tetragonal SrPbMo$_{2}$O$_{8}$ (I$\bar{4}$m2, No. 119)
functional: r2SCAN meta-GGA
distance to the next valence band: 0.54 eV

orthorhombic La$_{3}$TiO$_{4}$Cl$_{5}$ (Pnma, No. 62)
functional: r2SCAN meta-GGA
distance to the next valence band: 0.00 eV

monoclinic C$_{10}$H$_{16}$N$_{4}$O$_{5}$ (C2/c, No. 15)
functional: r²SCAN+rVV10
distance to the next valence band: 0.00 eV

monoclinic C$_{8}$H$_{16}$FeN$_{4}$Na$_{2}$O$_{4}$S$_{2}$ (P2$_{1}$/c, No. 14)
functional: r²SCAN+rVV10
distance to the next valence band: 0.00 eV

orthorhombic AgInZrS$_{4}$ (Imma, No. 74)
functional: r2SCAN meta-GGA
distance to the next valence band: 0.00 eV

hexagonal La$_{2}$O$_{2}$Te (P6$_{3}$/mmc, No. 194)
functional: r2SCAN meta-GGA
distance to the next valence band: 0.00 eV

CsTl2MgCl5 (Immm)
functional: r²SCAN+rVV10
distance to the next valence band: 0.76 eV

orthorhombic TaNb$_{2}$O$_{7}$F (Cmmm, No. 65)
functional: r2SCAN meta-GGA
distance to the next valence band: 0.15 eV

monoclinic C$_{8}$H$_{8}$Br$_{2}$O$_{2}$ (P2$_{1}$/c, No. 14)
functional: r²SCAN+rVV10
distance to the next valence band: 0.00 eV

MgZnSe2 (Pnma)
functional: r²SCAN+rVV10
distance to the next valence band: 0.00 eV

rhombohedral KLi$_{2}$ScCl$_{6}$ (R3, No. 146)
functional: r2SCAN meta-GGA
distance to the next valence band: 0.00 eV

Ce2AsON (P3m1)
functional: r2SCAN meta-GGA
distance to the next valence band: 0.00 eV

triclinic Pb$_{3}$Si$_{2}$B$_{6}$O$_{16}$ (P$\bar{1}$, No. 2)
functional: r2SCAN meta-GGA
distance to the next valence band: 0.15 eV

orthorhombic LiTlPbO$_{4}$ (Imma, No. 74)
functional: r2SCAN meta-GGA
distance to the next valence band: 0.05 eV

monoclinic RbNaYCl$_{5}$ (C2/c, No. 15)
functional: r²SCAN+rVV10
distance to the next valence band: 0.00 eV

monoclinic Tl$_{6}$ICl$_{5}$ (C2/m, No. 12)
functional: r²SCAN+rVV10
distance to the next valence band: 0.52 eV

CaYCuSe3 (P21/m)
functional: r2SCAN meta-GGA
distance to the next valence band: 0.26 eV

rhombohedral Li$_{3}$PtSc$_{3}$O$_{8}$ (R$\bar{3}$m, No. 166)
functional: r2SCAN meta-GGA
distance to the next valence band: 0.01 eV

cubic K$_{2}$BiPaO$_{6}$ (Fm$\bar{3}$m, No. 225)
functional: r2SCAN meta-GGA
distance to the next valence band: 0.00 eV

tetragonal Cd$_{2}$SeS (I$\bar{4}$2d, No. 122)
functional: r²SCAN+rVV10
distance to the next valence band: 0.00 eV

trigonal SrB$_{12}$H$_{12}$ (P31c, No. 159)
functional: r2SCAN meta-GGA
distance to the next valence band: 0.00 eV

In2SiTe6 (C2/c)
functional: r²SCAN+rVV10
distance to the next valence band: 0.11 eV

CaCl2·4H2O (P21/c)
functional: r²SCAN+rVV10
distance to the next valence band: 0.00 eV

orthorhombic BaMgTe$_{2}$ (Pnma, No. 62)
functional: r²SCAN+rVV10
distance to the next valence band: 0.00 eV